First-principles data

MoO2Br2 + SiH4 → MoO(SiH3)(OH)Br2 (addition, gas phase) / ωB97X-D3(BJ) / H-Si distance (broken bond, in the product) 4.58 Å / H-Si Mayer bond order (broken bond, in the product) 0.00 / Mo-Si distance (new bond in the product) 2.57 Å / Mo-Si Mayer bond order (new bond in the product) 0.86 / H-O distance (new bond in the product) 0.97 Å / H-O Mayer bond order (new bond in the product) 0.94
rhombohedral perovskite LaAlO3, Mg substituting for Al (MgAl), charge-state-specific ground-state geometry / HSE06 (remark: rough, as the host's stress is far from linear; it may have changed its form; not checked against measurements) / change in formation energy at -2% biaxial strain in the (001) plane (charge -1, Fermi level at the valence band top) 235 meV
O2 on amorphous Si3N4 (4.3 NH2 and 4.3 NH per nm²), coverage 0.86 × 10¹⁴ cm⁻², molecular state / RPBE-D3//r²SCAN+rVV10 (remark: not checked against measurements; one small patch, and a learned potential made the glass; the surface is metastable, as it has a lower form; at best metastable, as a reacted form is lower in r2SCAN+rVV10) / adsorption energy (negative if bound) -0.15 eV
SiI2CH3/t-MoSi2(112) (Si-terminated) / rev-vdW-DF2 (remark: this method missed its lab check) / formation energy (against CH4(g), SiH4(g), HI(g) and H2(g)) -2.62 eV